DFT results

a-InGaZnO<sub>4</sub> (cooling rate 270 K/ps), O atom (bonded to 1 Ga and 2 Zn at 1.81 to 2.02 Å), defect-free, quenched sample 5 / HSE06 on r2SCAN geometries (remark: such values missed their lab check; a learned potential made the glass) / ¹⁷O C_Q: 4.49 MHz